Calculated properties

crystal  space group  case  method  result  experiment
SO  I4  -  r²SCAN+rVV10  volumetric mass density 2.02 g cm⁻³; energy relative to competing phases 26 meV per atom; E_coh 3.74 eV/atom  -
Hf₄Ta₂C₃N₂  R3̄m  -  DFT-r2SCAN  volumetric mass density 13.72 g cm⁻³; energy relative to competing phases 13 meV per atom; E_coh 8.03 eV/atom; Fermi-level density of states 0.22 per eV per atom  -
intermetallic Mn₂Fe₅  P1̄  -  DFT-r2SCAN  volumetric mass density 7.46 g cm⁻³; energy relative to competing phases 112 meV per atom; E_coh 4.14 eV/atom; Fermi-level density of states 0.72 per eV per atom  -
MgVN2  R-3m  -  DFT-PBEsol  volumetric mass density 4.76 g cm⁻³; energy relative to competing phases 27 meV per atom; Fermi-level density of states 0.57 per eV per atom  -
lithium bismuth oxide (Li₅BiO)  P2₁/c  -  DFT-r2SCAN  volumetric mass density 3.55 g cm⁻³; energy relative to competing phases 77 meV per atom; E_coh 2.99 eV/atom  -
CO₂  C2  -  optB86b-vdW  volumetric mass density 2.67 g cm⁻³; energy relative to competing phases 347 meV per atom  CO2 (cubic, Pa-3): density 1.56 g/cm³ (194 K)
ordered W₀.₅Mo₀.₅S₄  P1̄  -  r²SCAN+D4  volumetric mass density 3.95 g cm⁻³; energy relative to competing phases 14 meV per atom  -
scandium niobium iron carbide (Sc₃Nb₄FeC₈)  R3̄m  -  DFT-PBEsol  volumetric mass density 6.22 g cm⁻³; energy relative to competing phases 163 meV per atom; Fermi-level density of states 0.30 per eV per atom  -
lead tin oxide (Pb₅SnO₈)  P2/m  -  r²SCAN+rVV10  volumetric mass density 9.51 g cm⁻³; energy relative to competing phases 37 meV per atom; E_coh 4.34 eV/atom  -
intermetallic PbSn₂  C2/m  -  DFT-r2SCAN  volumetric mass density 6.55 g cm⁻³; energy relative to competing phases 83 meV per atom; E_coh 3.03 eV/atom; Fermi-level density of states 0.11 per eV per atom  -
titanium platinum antimonide (TiPt₃Sb₅)  P2₁  -  r²SCAN+rVV10  volumetric mass density 10.52 g cm⁻³; energy relative to competing phases 96 meV per atom; E_coh 4.69 eV/atom; Fermi-level density of states 0.13 per eV per atom  -
copper aluminum oxide (CuAl₂O₄)  P4₂/mcm  -  r²SCAN+U  volumetric mass density 3.69 g cm⁻³; energy relative to competing phases 168 meV per atom  CuAl2O4 (spinel, Fd-3m): density 4.625 g/cm³ (X-ray density)
Pt₂O₂(SeO₃)  P2₁/m  -  r²SCAN+rVV10  volumetric mass density 9.00 g cm⁻³; energy relative to competing phases 105 meV per atom; E_coh 4.23 eV/atom  -
Cs3SmSb2  P-43m  -  r²SCAN+rVV10  volumetric mass density 3.99 g cm⁻³; energy relative to competing phases 286 meV per atom  -
pyroxene-type BiGaO₃  -  -  DFT-r2SCAN  volumetric mass density 7.80 g cm⁻³; energy relative to competing phases 16 meV per atom; E_coh 4.41 eV/atom  -
manganese aluminum germanide (Mn₂AlGe₂)  C2/m  no spin  DFT-r2SCAN  volumetric mass density 6.74 g cm⁻³; E_coh 3.27 eV/atom; Fermi-level density of states 0.62 per eV per atom  -